Computed values

*Ta(CH3O)3(NH2) → *Ta(CH3OH)(CH3O)2(NH) on ε-TaN(10-11) (N-terminated)
functional: rev-vdW-DF2
nitrogen-hydrogen distance in the activated complex (bond being broken): 1.38 Å
oxygen-hydrogen distance in the activated complex (bond being formed): 1.16 Å
abs(ν_imag) at the TS, rigid slab: 1003 cm^-1
net Bader charge of the adsorbate at the transition state: -0.11 e
ZPE correction to E_a,fwd: -0.15 eV

elementary step CH2C(N)NH2* → CH2C(N)NH* + H* at the Ni/Si-terminated (111) surface of NiSi
functional: rev-vdW-DF2
remark: the surface itself rearranges
nitrogen-hydrogen distance in the activated complex (bond being broken): 1.47 Å
abs(ν_imag) at the TS, rigid slab: 1353 cm^-1
net Bader charge of the adsorbate at the transition state: -1.86 e
ZPE correction to E_a,fwd: -0.18 eV

Mo(NH2)(CO)* decomposition to Mo(NH)(CO)* + H* over Mo/N-terminated β-Mo2N(001)
functional: rev-vdW-DF2
nitrogen-hydrogen distance in the activated complex (bond being broken): 1.34 Å
abs(ν_imag) at the TS, rigid slab: 1199 cm^-1
net Bader charge of the adsorbate at the transition state: -1.10 e
ZPE correction to E_a,fwd: -0.21 eV

surface reaction NH2* + O* ⟶ NH* + OH* on the Ru(10-11) slab
functional: rev-vdW-DF2
remark: the barrier may be too low, as DFT didn't follow the whole path
nitrogen-hydrogen distance in the activated complex (bond being broken): 1.39 Å
hydrogen-oxygen distance in the activated complex (bond being formed): 1.13 Å
abs(ν_imag) at the TS, rigid slab: 773 cm^-1
net Bader charge of the adsorbate at the transition state: -1.08 e
ZPE correction to E_a,fwd: -0.14 eV

surface reaction NH2* + O* ⟶ NH* + OH* on the Ir(111) slab
functional: rev-vdW-DF2
nitrogen-hydrogen distance in the activated complex (bond being broken): 1.34 Å
hydrogen-oxygen distance in the activated complex (bond being formed): 1.20 Å
abs(ν_imag) at the TS, rigid slab: 1316 cm^-1
net Bader charge of the adsorbate at the transition state: -0.93 e
ZPE correction to E_a,fwd: -0.15 eV

reaction Ti(CH3CH(CH3)O)4(NH)* → Ti(CH3CH(CH3)OH)(CH3CH(CH3)O)3N* on N/Ti-terminated TiN(100)
functional: rev-vdW-DF2
nitrogen-hydrogen distance in the activated complex (bond being broken): 1.46 Å
oxygen-hydrogen distance in the activated complex (bond being formed): 1.14 Å
abs(ν_imag) at the TS, rigid slab: 626 cm^-1
net Bader charge of the adsorbate at the transition state: -1.24 e
ZPE correction to E_a,fwd: -0.06 eV

elementary step HN(CH3)2* + * → N(CH3)2* + H* on Rh(111)
functional: rev-vdW-DF2
nitrogen-hydrogen distance in the activated complex (bond being broken): 1.65 Å
abs(ν_imag) at the TS, rigid slab: 992 cm^-1
net Bader charge of the adsorbate at the transition state: -0.10 e
ZPE correction to E_a,fwd: -0.30 eV

elementary step NH3* → NH2* + H* at the Al/Ir-terminated (110) surface of IrAl
functional: rev-vdW-DF2
nitrogen-hydrogen distance in the activated complex (bond being broken): 1.57 Å
abs(ν_imag) at the TS, rigid slab: 800 cm^-1
net Bader charge of the adsorbate at the transition state: -0.48 e
ZPE correction to E_a,fwd: -0.24 eV